Computed values

Q: What does ωB97M-V//r2SCAN+rVV10 give for HfCl4 adsorbed on a full inhibitor layer of p-toluidine (bound by toluidine + OH* → C7H8N* + H2O; 4.2 per nm²) on amorphous HfO2 surface with an OH density of 6.7 nm⁻² (1.19 nm² periodic slab model) (remark: not checked against measurements; one patch of a glass that a learned potential made)?
A: The molecular adsorption energy (negative if bound) is -0.45 eV.

Task: estimate the transition-state theory on rev-vdW-DF2//r2SCAN+rVV10 result for the reaction Co(iPr-amd)2 → Co(iPr-amd)* + iPr-amd* (Co(iPr-amd)2 = bis(N,N'-diisopropylacetamidinato)cobalt) on bare ruthenium(0001) (in-plane cell area 1.57 nm², pressure of the gas 10 Pa) (remark: this method missed its lab check on sticking probabilities; a higher saddle may lie on the way; crowded by its periodic images; the adsorbed molecule has a nearly broken bond; the product can fall back, so it assumes a further step that takes 1 s; with estimated vibrations).
Answer: log10 of the net rate per site in s⁻¹, ignoring competing reactions (150 °C) 1.4, log10 of the net rate per site in s⁻¹, ignoring competing reactions (250 °C) 1.1, log10 of the net rate per site in s⁻¹, ignoring competing reactions (350 °C) 0.8 and log10 of the net rate per site in s⁻¹, ignoring competing reactions (450 °C) 0.6

Q: What does rev-vdW-DF2//r2SCAN+rVV10 give for (dimethylamino)trimethylsilane adsorbed on bare tantalum(110) (1.23 nm² periodic slab model) (remark: this method missed its lab check on desorption)?
A: The molecular adsorption energy (negative if bound) is -0.94 eV.

Task: estimate the transition-state theory on rev-vdW-DF2//r2SCAN+rVV10 result for the reaction Hf(OiPr)4 → C12H27HfO4* + H* (by C-H scission; Hf(OiPr)4 = tetraisopropoxohafnium) at a full inhibitor layer of butanethiol (bound by BuSH → C4H9S* + ½ H2; 6.1 per nm²) on bare copper(111) (in-plane cell area 1.48 nm², pressure of the gas 10 Pa) (remark: not checked against measurements; a surface atom is drawn up, over an unknown barrier; from a constrained structure, not a true saddle; with estimated vibrations).
Answer: log10 of the rate constant of the reaction from the adsorbed state in s⁻¹ (250 °C) -20.7 and log10 of the reaction probability per collision (250 °C) -35.5

Task: estimate the transition-state theory on r2SCAN+rVV10 result for tetrakis(dimethylamido)hafnium adsorbed on a full inhibitor layer of 1-hexene (bound by BuCHCH2 → C6H11* + ½ H2; 3.4 per nm²) on bare tungsten(110) (in-plane cell area 1.48 nm², pressure of the gas 10 Pa) (remark: not checked against measurements; with estimated vibrations).
Answer: log10 of the equilibrium fractional coverage by the intact molecule, ignoring reactions (250 °C) -7.6

Q: What does transition-state theory on optB88-vdW//r2SCAN+rVV10 give for the reaction Mo(CO)6 → Mo(CO)5* + CO* at a full inhibitor layer of butanal (bound by butanal → C4H7O* + ½ H2; 5.6 per nm²) on clean TiN(100) (in-plane cell area 1.78 nm², pressure of the gas 10 Pa) (remark: not checked against measurements; from a constrained structure, not a true saddle; the product can fall back, so it assumes a further step that takes 1 s; with estimated vibrations)?
A: The log10 of the net rate per site in s⁻¹, ignoring competing reactions (150 °C) is -31.1, the log10 of the net rate per site in s⁻¹, ignoring competing reactions (250 °C) is -28.2 and the log10 of the net rate per site in s⁻¹, ignoring competing reactions (350 °C) is -26.2.

Q: What does r2SCAN+rVV10 give for the reaction N-H* + Ru(EtCp)2 → N-Ru(EtCp)* + EtCpH (Ru(EtCp)2 = bis(ethylcyclopentadienyl)ruthenium) on β-phase Si3N4 (0001) facet with areal densities [Si-H] = 6.0 nm⁻² and [NH] = 6.0 nm⁻² (1.50 nm² periodic slab model) (remark: not checked against measurements; the gaseous product is hardly bound there)?
A: The reaction energy (from the separated reactants to the adsorbed products) is 1.96 eV.

Q: What does optB88-vdW//r2SCAN+rVV10 give for the reaction O-H* + MoO2Cl2 → O-MoO2Cl* + HCl at a full inhibitor layer of butylphosphonic acid (bound by BuPO3H2 + OH* → PC4H10O3* + H2O; 1.4 per nm²), less one molecule per cell, on amorphous WO3 with 4.1 OH per nm² (a model of tungsten's native oxide) (1.46 nm² cell) (remark: not checked against measurements; one patch of a glass that a learned potential made)?
A: The reaction energy (from the separated reactants to the adsorbed products) is -0.52 eV and the reaction energy (from the separated reactants to the separated products) is -0.29 eV.

Q: What does rev-vdW-DF2//r2SCAN+rVV10 give for the reaction MoCl5 → MoCl4* + Cl* at a full inhibitor layer of pinacolborane (bound by HBpin → BC6H12O2* + ½ H2; 2.6 per nm²), less one molecule per cell, on bare molybdenum(110) (1.54 nm² periodic slab model) (remark: not checked against measurements; other bonds change too)?
A: The reaction energy (from the separated reactants to the adsorbed products) is -7.34 eV.

Task: estimate the transition-state theory on optB88-vdW//r2SCAN+rVV10 result for tricarbonyl(trimethylenemethane)ruthenium adsorbed on a full inhibitor layer of (tert-butyl)(dimethylamino)dimethylsilane (bound by SiMe2(tBu)(NMe2) + H* → SiC6H15* + C2H7N; 0.7 per nm²) on methylated amorphous SiO2 (a model of SiOCH), with 2.8 Si-CH3 and 1.4 OH per nm² (1.45 nm² cell, gas at 10 Pa) (remark: not checked against measurements; one patch of a glass that a learned potential made; the slab may have a lower form; with estimated vibrations).
Answer: log10 of the equilibrium fractional coverage by the intact molecule, ignoring reactions (250 °C) -7.1

Q: What does transition-state theory on ωB97M-V//r2SCAN+rVV10 give for the reaction acetone → acetone* (bound by its C and its O, with one of the surface's OH pulled off it and onto the C in the product's settled form) on amorphous Al2O3 with 7.2 OH per nm² (1.11 nm² cell, gas at 10 Pa) (remark: r2SCAN+rVV10 missed its lab check on sticking probabilities; a lower path may exist; includes a surface proton's move; one patch of a glass that a learned potential made; the slab has a lower form)?
A: The Arrhenius activation energy of the reaction from the adsorbed state (250 °C) is 1.18 eV, the log10 of the rate constant of the reaction from the adsorbed state in s⁻¹ (250 °C) is 0.6 and the log10 of the forward rate per site in s⁻¹, ignoring the reverse reaction (250 °C) is -3.0.

Q: What does optB88-vdW//r2SCAN+rVV10 give for H2 adsorbed on hydroxylated monoclinic ZrO2(-111), with 4.5 bridging OH per nm², carrying the product of O-H* + Mo(MeCp)(CO)2(NO) → O-Mo(CO)2(NO)* + MeCpH (1.33 nm² periodic slab model) (remark: not checked against measurements; the reference surface relaxed to a lower form)?
A: The molecular adsorption energy (negative if bound) is -0.09 eV.

Task: estimate the ωB97M-V//r2SCAN+rVV10 result for the reaction Ru(dmbd)(CO)2* + H2 → Ru(dmbd)(CO)(H2)* + CO on Si(100)-(2×1), with one H on each dimer atom, carrying the product of Ru(dmbd)(CO)3 → Ru(dmbd)(CO)2* + CO (1.18 nm² periodic slab model) (remark: not checked against measurements; other bonds change too).
Answer: activation barrier (from the adsorbed state) 1.63 eV, transition-state energy (relative to the separated reactants) 1.52 eV, reaction energy (from the separated reactants to the adsorbed products) 1.42 eV, reaction energy (from the separated reactants to the separated products) 1.77 eV and desorption energy of the gaseous product 0.35 eV